Calculated properties

HSE06 on r2SCAN geometries predicts that an O atom (bonded to 2 Ga and 1 Zn; 3.49 Å from the defect) at interstitial H (charge -1; as H on metal; nearest metals Zn at 1.6 Å, Zn at 1.7 Å, Ga at 2.8 Å, Ga at 3.3 Å and Zn at 3.4 Å) in Ga-Zn-O in the amorphous phase (Ga:Zn at. ratio 1:1) (remark: such values missed their lab check; a learned potential made the glass; usually not the lowest form at this charge; includes a lasting rearrangement of the glass) has a quadrupole coupling C_Q of ¹⁷O of 4.83 MHz. HSE06 on r2SCAN geometries predicts that an O atom (bonded to 3 Ga; 3.77 Å from the defect) at interstitial H (charge -1; as H on metal; nearest metals Ga at 1.5 Å, In at 2.5 Å, Ga at 2.8 Å, Ga at 2.9 Å and Ga at 3.2 Å) in In-Ga-O in the amorphous phase (In:Ga at. ratio 1:5) (remark: such values missed their lab check; a learned potential made the glass; usually not the lowest form at this charge) has a quadrupole coupling C_Q of ¹⁷O of 5.84 MHz. LAK on r2SCAN geometries gives an O atom (bonded to 2 In and 1 Ga; 3.19 Å from the defect) at an O vacancy holding one H (charge +1; as H on metal; the missing O was bonded to 3 In and 1 Zn; nearest metals In at 2.1 Å, In at 2.2 Å, Zn at 2.6 Å, In at 2.7 Å and Zn at 2.9 Å) in amorphous indium gallium zinc oxide with an atomic ratio of In:Ga:Zn = 3:1:1 (remark: such values missed their lab check; a learned potential made the glass) a quadrupole coupling C_Q of ¹⁷O of 5.07 MHz. r2SCAN meta-GGA gives an O atom (bonded to 1 In and 2 Ga; to 1 In, 2 Ga and 1 Zn without the defect; 2.57 Å from the defect) at an O vacancy (charge 0; the missing O was bonded to 2 Ga and 2 Zn; nearest metals Zn at 1.5 Å, Ga at 1.5 Å, Zn at 2.3 Å, Ga at 2.3 Å and Ga at 3.5 Å) in amorphous indium gallium zinc oxide with an atomic ratio of In:Ga:Zn = 1:3:2 (remark: such values missed their lab check; a learned potential made the glass; the sign means little, as η is near 1) a quadrupole coupling C_Q of ¹⁷O of 4.40 MHz and a field-gradient asymmetry η of 0.96.